DFT results

r²SCAN ΔSCF on r²SCAN+rVV10 geometries predicts that a surface Al atom (bonded to 6 O; 0.7 Å below the adsorbate-free surface's top heavy atom) beside the adsorbed product of the step SiMe2(NMe2)2 → SiMe2(NMe2)* + NMe2* on bare α-Al2O3(0001) (coverage 0.73 per nm²) (remark: its lab check passed, but had no case like this; its calibration, in a metal, may not carry over; the product may have lower forms) has an Al 2p3/2 binding energy (referenced to the vacuum level of the adsorbate-free surface, calibrated to one measured line) of 78.86 eV.